First-principles data

Formula  Symmetry  Case  Functional  Remark  Result
ZrRhGa  P-62m, No. 189  -  r²SCAN  -  modulus of elasticity in shear 56 GPa; Young's modulus of elasticity 150 GPa
CaSc<sub>2</sub>Ti<sub>2</sub>Rh<sub>5</sub>  P4/mmm, No. 123  -  r²SCAN  -  degree of current spin polarization (negative when minority-spin dominated) 0.00 %; ħω_p (minimum over directions) 3.16 eV; intraband plasma frequency maximised over crystal directions 4.43 eV; ρ × λ 17.6 10⁻¹⁶ Ω m²; minimum ρλ over the transport axes 12.1 10⁻¹⁶ Ω m²; highest ρλ among the transport axes 22.8 10⁻¹⁶ Ω m²
Ta<sub>5</sub>GeSi<sub>2</sub>(213) surface  I4/mcm, No. 140  -  r²SCAN  on (213), next to Ta  r2SCAN activation energy for dissociation of adsorbed H<sub>2</sub>O 0.29 eV; E<sub>FS</sub>(H<sub>2</sub>O dissociation, adjacent fragments, r²SCAN) -3.58 eV; E<sub>TS</sub> for H<sub>2</sub>O dissociation in r2SCAN -0.959 eV
Pb<sub>4</sub>SeS<sub>3</sub>(01-15) surface  R-3m, No. 166  -  r²SCAN+rVV10  -  surface energy 0.43 J/m²
L12 Zr<sub>3</sub>Al  -  interstitial oxygen (O<sub>i</sub>)  r²SCAN  -  E<sub>bind</sub> (single O interstitial) 4.99 eV; ΔV on adding one O atom 6.3 Å³
In<sub>2</sub>VTe<sub>4</sub>(0001) surface  P-3m1, No. 164  -  r²SCAN+rVV10  -  surface energy 0.12 J/m²
Ti<sub>3</sub>SiN<sub>2</sub>  P6<sub>3</sub>/mmc, No. 194  -  GGA-PBEsol  -  bulk modulus 222 GPa
CaZn<sub>2</sub>Ga(210) surface  Pnma, No. 62  -  r²SCAN  -  surface energy 0.93 J/m²